r²SCAN+rVV10 predicts that a C atom (bonded to H and 2 C; one of 2 alike) of intact adsorbed ScCp3 on adsorbate-free Cu(111) (θ = 1.14 nm⁻²) (remark: partly dissociated, with a bond stretched by over 18%) has a carbon–hydrogen bond length of 1.08 Å, a minimum bond distance r$_{min}$(C–C) of 1.41 Å, a max. C-C bond distance of 1.43 Å and a height above the topmost non-hydrogen atom of the adsorbate-free surface of 2.4 Å.
r²SCAN+rVV10 gives a C atom (bonded to H, C and N; 2.9 Å above the adsorbate-free surface's top heavy atom) of intact adsorbed imidazole on hydroxylated monoclinic ZrO$_2$($\bar{1}$11) surface (4.5 bridging OH/nm²) (θ = 0.75 nm⁻²) a carbon–hydrogen bond length of 1.08 Å, a C-C bond distance of 1.36 Å and a carbon–nitrogen bond length of 1.38 Å.
r²SCAN+rVV10 predicts that a C atom (in a molecule with no bond to the surface; bonded to 2 H, N and C; one of 2 alike) of intact adsorbed trimethyl(pyrrolidino)silane on hydroxylated α-Al$_2$O$_3$(0001) (15.3 bridging OH/nm²) (θ = 0.73 nm⁻²) has a carbon–hydrogen bond length of 1.10 Å, a carbon–nitrogen bond length of 1.49 Å, a C-C bond distance of 1.53 Å and a height above the topmost non-hydrogen atom of the adsorbate-free surface of 3.1 Å.
r²SCAN+rVV10 predicts that a C atom (in C6H13O3V; bonded to H, O and 2 C) of the adsorbed product of the step O-VO(OiPr)2* + H → O-VO(OiPr)(OCMe2)* + H2 (earlier: VO(OiPr)3 binds at O-H and loses OiPr as iPrOH) on (101)-oriented α-cristobalite SiO$_2$ with a single-silanol surface concentration of 4.9 × 10¹⁴ cm⁻² (θ = 0.61 nm⁻²) (remark: the product may have lower forms) has a carbon–hydrogen bond length of 1.10 Å, a carbon–oxygen bond length of 1.43 Å, a C-C bond distance of 1.52 Å and a height above the topmost non-hydrogen atom of the adsorbate-free surface of 2.0 Å.